triclinic InGa2Al3As3P3 (P1)
functional: WC
remark: doubtful: it includes the strain energy of another functional's geometry
E_mix (ref. InGa2Al3As6 and InGa2Al3P6, both P1): 7.014 meV atom⁻¹